When hexagonal Y3NiLi2Al3 (#189) (at the lattice parameters of Y3NiZn2Al3) is calculated with r²SCAN+rVV10 (remark: doubtful: a missing or small moment may come from starting with too little spin, or none), the density of states within about 0.2 eV of the Fermi energy is 0.871 states/eV per atom.
When rhombohedral SrBi2ZrO6 (#146) (at a pressure of 4 GPa) is calculated with PBEsol, the volume per atom is 14.9 Å^3/atom.
We ran rVV10 on SnO (Pmn21) (-1% biaxial strain in the (001) plane) and found that its strain energy E_s is 0.623 meV per atom and its ⟨σ_∥⟩ (tension positive) is -0.506 GPa.
When tetragonal Sc3Pd2Cu (#123) is calculated with PBEsol, the bulk modulus K is 114 GPa.